DFT results

* VO (Pmmn): r²SCAN+U formation energy -2.12 eV/atom; vs experimental value: VO (Fm-3m): formation enthalpy -440 kJ/mol, or -2.3 eV/atom (298 K)
* YTe₂S (Cmcm): r²SCAN+rVV10 formation energy -1.29 eV/atom
* KLuO2 (R-3m): r²SCAN formation energy -3.02 eV/atom
* Ba3Mo2O9 (R-3c): r²SCAN+U formation energy -2.72 eV/atom
* Y3GaS2 (Cmcm): r²SCAN+rVV10 formation energy -1.80 eV/atom
* ZrTiN₂ (P4/mmm): r²SCAN formation energy -1.86 eV/atom
* Sc₂In (P6₃/mmc): r²SCAN formation energy -0.48 eV/atom
* PbCd₁₅Se₁₆ (Im-3m): B3LYP formation energy -0.58 eV/atom
* TaBeGa (Imma): r²SCAN formation energy -0.34 eV/atom
* Sr2GaTaO6 (I4/m): r²SCAN formation energy -3.05 eV/atom
* Sr4Sn11IrO16 (P1): r²SCAN formation energy -1.71 eV/atom
* Ti₃InN (P4/mmm), without spin polarization: r²SCAN formation energy -0.97 eV/atom
* B82-Zr₂Al (P6₃/mmc): PBEsol formation energy -0.37 eV/atom
* Sr₂Zn₃Ge (Pmm2): r²SCAN+rVV10 formation energy -0.41 eV/atom
* Zr₅Pt₃ (P6₃/mcm): r²SCAN formation energy -0.91 eV/atom
* CaAgO2 (C2/m): r²SCAN formation energy -1.75 eV/atom